{"formula": "acid ionization of [In(C₃H₄N₂)(H₂O)₅]³⁺ in water to H⁺ and the conjugate base [In(C₃H₄N₂)(OH)(H₂O)₄]²⁺", "case": "ligand, in any protonation state: pyrazole", "xc": "r2SCAN-D4/SMD//B3LYP-D4 with 12 explicit outer waters", "remark": "the same calculation in ωB97M-V/SMD missed its lab check; the method's mean absolute error on like measurements is 2.6 log units; a structure keeps a stray imaginary mode", "pKa at 25 °C": 0.7}
{"formula": "ionization of [Ga(H₂PO₄)(H₂O)₅]²⁺ in water to H⁺ and the conjugate base [Ga(H₂PO₄)(OH)(H₂O)₄]⁺", "case": "ligand, in any protonation state: phosphate", "xc": "ωB97M-V/C-PCM//B3LYP-D4 with no outer waters and a literature proton hydration energy", "remark": "the same calculation in ωB97M-V/SMD missed its lab check", "pKa at 25 °C": -7.5}
{"formula": "[Fe(NH₃)₃(H₂O)₃]²⁺ = [Fe(NH₃)₃(OH)(H₂O)]⁺ + H₂O + H⁺ (aqueous)", "xc": "r2SCAN-D4/SMD//B3LYP-D4 with no outer waters and a literature proton hydration energy", "remark": "the same calculation in ωB97M-V/SMD missed its lab check; the method's mean absolute error on like measurements is 4.0 log units", "pKa at 25 °C": 8.8}
{"formula": "acid dissociation [Sb(H₂PO₄)(OH)₂(H₂O)₂] ⇌ [Sb(HPO₄)(OH)₂(H₂O)]⁻ + H₂O + H⁺ in aqueous solution", "case": "ligand, in any protonation state: phosphate", "xc": "ωB97M-V/SMD//B3LYP-D4 with 12 explicit outer waters plus a DLPNO-CCSD(T) correction found without them", "remark": "the same calculation in ωB97M-V/SMD missed its lab check; the method's mean absolute error on like measurements is 1.9 log units", "pKa at 25 °C": -0.2}
{"formula": "acid ionization of [Ru(C₂H₃N₃)(H₂O)₅]³⁺ in water to H⁺ and the conjugate base [Ru(C₂H₃N₃)(OH)(H₂O)₄]²⁺", "case": "ligand, in any protonation state: 1,2,4-triazole", "xc": "ωB97M-V/SMD//B3LYP-D4 with no outer waters and a literature proton hydration energy", "remark": "this method missed its lab check; the method's mean absolute error on like measurements is 4.1 log units", "pKa at 25 °C": -6.7, "standard Gibbs energy of reaction at 25 °C [kJ/mol]": -38.4}
{"formula": "dissociation step [Fe(C₆H₄O₂)(H₂O)₄]⁺ = [Fe(C₆H₄O₂)(OH)(H₂O)₃] + H⁺ (aqueous)", "case": "ligand, in any protonation state: catecholate", "xc": "PBE0-D3(BJ)/SMD//B3LYP-D4 with no outer waters and a literature proton hydration energy", "remark": "the same calculation in ωB97M-V/SMD missed its lab check; the method's mean absolute error on like measurements is 4.1 log units; a ligand is largely a radical, so the oxidation state is only formal", "pKa at 25 °C": 8.9}
{"formula": "solution equilibrium C₆H₅N₃ ⇄ C₆H₄N₃⁻ + H⁺ (solvent: water)", "case": "ligand, in any protonation state: benzotriazole", "xc": "PBE0-D3(BJ)/SMD//B3LYP-D4 with no outer waters and a literature proton hydration energy", "remark": "the same calculation in ωB97M-V/SMD missed its lab check; the method's mean absolute error on like measurements is 3.8 log units", "pKa at 25 °C": 13.8}
{"formula": "ionization of [Co(C₃H₂O₄)(H₂O)₄] in water to its conjugate base [Co(C₃H₂O₄)(OH)(H₂O)₃]⁻ and H⁺", "case": "ligand, in any protonation state: malonate", "xc": "ωB97M-V/SMD//B3LYP-D4 with 12 explicit outer waters", "remark": "this method missed its lab check; the method's mean absolute error on like measurements is 1.6 log units", "pKa at 25 °C": 9.3, "standard Gibbs energy of reaction at 25 °C [kJ/mol]": 53.2}
{"formula": "ionization of [NbO(C₂O₄)(OH)(H₂O)₂] in water to its conjugate base [NbO(C₂O₄)(OH)₂(H₂O)]⁻ and H⁺", "case": "ligand, in any protonation state: oxalate", "xc": "PBE0-D3(BJ)/SMD//B3LYP-D4 with 12 explicit outer waters", "remark": "the same calculation in ωB97M-V/SMD missed its lab check; the method's mean absolute error on like measurements is 2.2 log units", "pKa at 25 °C": -0.6}
{"formula": "the aqueous equilibrium C2HF3O2 ⇌ C2F3O2⁻ + H⁺", "case": "ligand, in any protonation state: trifluoroacetate", "xc": "ωB97M-V/SMD//B3LYP-D4 with no outer waters and a literature proton hydration energy", "remark": "this method missed its lab check; the method's mean absolute error on like measurements is 3.0 log units", "pKa at 25 °C": -2.9, "standard Gibbs energy of reaction at 25 °C [kJ/mol]": -16.5}
{"formula": "dissociation step [Ti(OH)₂(H₂O)₄]⁺ = [Ti(OH)₃(H₂O)₃] + H⁺ (aqueous)", "xc": "PBE0-D3(BJ)/SMD//B3LYP-D4 with 12 explicit outer waters", "remark": "the same calculation in ωB97M-V/SMD missed its lab check; the method's mean absolute error on like measurements is 2.2 log units", "pKa at 25 °C": 7.4}
{"formula": "aqueous equilibrium HBr ⇌ Br⁻ + H⁺", "xc": "DLPNO-CCSD(T)/CBS//B3LYP-D4 plus ωB97M-V/SMD solvation with no outer waters and a literature proton hydration energy", "remark": "the same calculation in ωB97M-V/SMD missed its lab check; the method's mean absolute error on like measurements is 3.2 log units", "pKa at 25 °C": -3.2}
{"formula": "formation of [WO₂Cl(OH)₃]²⁻(aq) and H⁺(aq) from [WO₂Cl(OH)₂(H₂O)]⁻(aq)", "xc": "ωB97M-V/SMD//B3LYP-D4 with no outer waters and a literature proton hydration energy", "remark": "this method missed its lab check; the method's mean absolute error on like measurements is 4.1 log units", "pKa at 25 °C": 9.4, "standard Gibbs energy of reaction at 25 °C [kJ/mol]": 53.4}
{"formula": "solution equilibrium C₂H₄O₃ ⇄ C₂H₃O₃⁻ + H⁺ (solvent: water)", "case": "ligand, in any protonation state: glycolate", "xc": "ωB97M-V/SMD//B3LYP-D4 with no outer waters and a literature proton hydration energy", "remark": "this method missed its lab check; the method's mean absolute error on like measurements is 3.0 log units", "pKa at 25 °C": 3.5, "standard Gibbs energy of reaction at 25 °C [kJ/mol]": 20.1}
{"formula": "formation of [WO₃(O₂)]²⁻(aq) and H⁺(aq) from [WO₂(O₂)(OH)]⁻(aq)", "case": "ligand, in any protonation state: peroxide", "xc": "ωB97M-V/SMD//B3LYP-D4 with 12 explicit outer waters", "remark": "this method missed its lab check; the method's mean absolute error on like measurements is 1.6 log units", "pKa at 25 °C": 5.5, "standard Gibbs energy of reaction at 25 °C [kJ/mol]": 31.6}
{"formula": "formation of [WO₂F₃(OH)]²⁻(aq) and H⁺(aq) from [WO₂F₃(H₂O)]⁻(aq)", "xc": "ωB97M-V/SMD//B3LYP-D4 with no outer waters and a literature proton hydration energy", "remark": "this method missed its lab check; the method's mean absolute error on like measurements is 4.1 log units", "pKa at 25 °C": 6.4, "standard Gibbs energy of reaction at 25 °C [kJ/mol]": 36.3}
{"formula": "ionization of [Pd(OH)₂(H₂O)₂] in water to its conjugate base [Pd(OH)₃(H₂O)]⁻ and H⁺", "xc": "r2SCAN-D4/SMD//B3LYP-D4 with no outer waters and a literature proton hydration energy", "remark": "the same calculation in ωB97M-V/SMD missed its lab check; the method's mean absolute error on like measurements is 4.0 log units", "pKa at 25 °C": 9.9}
{"formula": "the aqueous equilibrium [Fe(C2HO4)(H2O)5]²⁺ ⇌ [Fe(C2O4)(H2O)4]⁺ + H2O + H⁺", "case": "ligand, in any protonation state: oxalate", "xc": "PBE0-D3(BJ)/SMD//B3LYP-D4 with 12 explicit outer waters", "remark": "the same calculation in ωB97M-V/SMD missed its lab check; the method's mean absolute error on like measurements is 2.2 log units", "pKa at 25 °C": -3.5}
{"formula": "the aqueous equilibrium [NbO(O2)2(H2O)2]⁻ ⇌ [NbO(O2)2(OH)]²⁻ + H2O + H⁺", "case": "ligand, in any protonation state: peroxide", "xc": "DLPNO-CCSD(T)/CBS//B3LYP-D4 plus ωB97M-V/SMD solvation with no outer waters and a literature proton hydration energy", "remark": "the same calculation in ωB97M-V/SMD missed its lab check; the method's mean absolute error on like measurements is 4.4 log units", "pKa at 25 °C": 6.5}
{"formula": "ionization of [GaCl(H₂O)₅]²⁺ in water to H⁺ and the conjugate base [GaCl(OH)(H₂O)₄]⁺", "xc": "LC-ωPBE-D3(BJ)/SMD//B3LYP-D4 with no outer waters and a literature proton hydration energy", "remark": "the same calculation in ωB97M-V/SMD missed its lab check; the method's mean absolute error on like measurements is 4.1 log units", "pKa at 25 °C": 0.4}
{"formula": "acid ionization of [Ti(OH)(H₂O)₅]³⁺ in water to H⁺ and the conjugate base [TiO(H₂O)₅]²⁺", "xc": "LC-ωPBE-D3(BJ)/SMD//B3LYP-D4 with no outer waters and a literature proton hydration energy", "remark": "the same calculation in ωB97M-V/SMD missed its lab check; the method's mean absolute error on like measurements is 4.1 log units", "pKa at 25 °C": -16.3}
{"formula": "aqueous-phase reaction Ti(H₃SiO₄)(OH)₃(H₂O)₂ → TiO(H₃SiO₄)(OH)₂⁻ + 2 H₂O + H⁺", "case": "ligand, in any protonation state: silicate", "xc": "ωB97M-V/SMD//B3LYP-D4 with 12 explicit outer waters", "remark": "this method missed its lab check; the method's mean absolute error on like measurements is 1.6 log units", "pKa at 25 °C": 5.5, "standard Gibbs energy of reaction at 25 °C [kJ/mol]": 31.7}
{"formula": "the aqueous equilibrium C3H4N2 ⇌ C3H3N2⁻ + H⁺", "case": "ligand, in any protonation state: imidazole", "xc": "PBE0-D3(BJ)/SMD//B3LYP-D4 with no outer waters and a literature proton hydration energy", "remark": "the same calculation in ωB97M-V/SMD missed its lab check; the method's mean absolute error on like measurements is 3.8 log units", "pKa at 25 °C": 19.6}
{"formula": "dissociation of C₄H₃O₄⁻ into H⁺ and C₄H₂O₄²⁻ in water", "case": "ligand, in any protonation state: maleate", "xc": "r2SCAN-D4/SMD//B3LYP-D4 with no outer waters and a literature proton hydration energy", "remark": "the same calculation in ωB97M-V/SMD missed its lab check; the method's mean absolute error on like measurements is 3.4 log units", "pKa at 25 °C": 8.7}
{"formula": "solution equilibrium CH₃N₅ ⇄ CH₂N₅⁻ + H⁺ (solvent: water)", "case": "ligand, in any protonation state: 5-aminotetrazolate", "xc": "ωB97M-V/SMD//B3LYP-D4 with no outer waters and a literature proton hydration energy", "remark": "this method missed its lab check; the method's mean absolute error on like measurements is 3.0 log units", "pKa at 25 °C": 7.3, "standard Gibbs energy of reaction at 25 °C [kJ/mol]": 41.5}
{"formula": "ionization of [Ru(C₂H₅O₇P₂)(H₂O)₄] in water to its conjugate base [Ru(C₂H₅O₇P₂)(OH)(H₂O)₃]⁻ and H⁺", "case": "ligand, in any protonation state: 1-hydroxyethane-1,1-diphosphonate", "xc": "r2SCAN-D4/SMD//B3LYP-D4 with 12 explicit outer waters", "remark": "the same calculation in ωB97M-V/SMD missed its lab check; the method's mean absolute error on like measurements is 2.6 log units", "pKa at 25 °C": 4.2}
{"formula": "solution equilibrium C₇H₆O₃ ⇄ C₇H₅O₃⁻ + H⁺ (solvent: water)", "case": "ligand, in any protonation state: salicylate", "xc": "r2SCAN-D4/SMD//B3LYP-D4 with no outer waters and a literature proton hydration energy", "remark": "the same calculation in ωB97M-V/SMD missed its lab check; the method's mean absolute error on like measurements is 3.4 log units", "pKa at 25 °C": 4.3}
{"formula": "ionization of [PO(OH)₃] in water to its conjugate base [PO₂(OH)₂]⁻ and H⁺", "xc": "r2SCAN-D4/SMD//B3LYP-D4 with no outer waters and a literature proton hydration energy", "remark": "the same calculation in ωB97M-V/SMD missed its lab check; the method's mean absolute error on like measurements is 4.0 log units", "pKa at 25 °C": 1.1}
{"formula": "dissociation step [WO₂(OH)(H₂O)₃]⁺ = [WO₂(OH)₂(H₂O)₂] + H⁺ (aqueous)", "xc": "ωB97M-V/SMD//B3LYP-D4 with no outer waters and a literature proton hydration energy", "remark": "this method missed its lab check; the method's mean absolute error on like measurements is 4.1 log units", "pKa at 25 °C": -7.0, "standard Gibbs energy of reaction at 25 °C [kJ/mol]": -39.9}
{"formula": "ionization of [Zn(H₂O)₆]²⁺ in water to H⁺ and the conjugate base [Zn(OH)(H₂O)₅]⁺", "xc": "r2SCAN-D4/SMD//B3LYP-D4 with no outer waters and a literature proton hydration energy", "remark": "the same calculation in ωB97M-V/SMD missed its lab check; the method's mean absolute error on like measurements is 4.0 log units", "pKa at 25 °C": 9.2}
{"formula": "the aqueous equilibrium HNO2 ⇌ NO2⁻ + H⁺", "case": "ligand, in any protonation state: nitrite", "xc": "r2SCAN-D4/SMD//B3LYP-D4 with no outer waters and a literature proton hydration energy", "remark": "the same calculation in ωB97M-V/SMD missed its lab check; the method's mean absolute error on like measurements is 3.4 log units", "pKa at 25 °C": 3.5}
{"formula": "solution equilibrium C₄H₄O₄ ⇄ C₄H₃O₄⁻ + H⁺ (solvent: water)", "case": "ligand, in any protonation state: maleate", "xc": "ωB97M-V/SMD//B3LYP-D4 with 12 explicit outer waters", "remark": "the method's mean absolute error on like measurements is 1.1 log units", "pKa at 25 °C": 1.9, "standard Gibbs energy of reaction at 25 °C [kJ/mol]": 10.7}